First-principles data

compound, system, method, remark, ΔE of ligand uptake [eV]
non-crystalline HfF4, "reaction Hf(CH3)* + F* + CH4(g) → Hf(CH3)2* + HF(g) at a top Hf atom (originally bonded to 6 F), 1.39 nm² cell", RPBE//r²SCAN+rVV10, not checked against measurements; one site of one small amorphous model, 2.26